DFT results

r²SCAN+rVV10 gives Y4GeTe2S (P2/m) an enthalpy of formation of -1.71 eV per atom.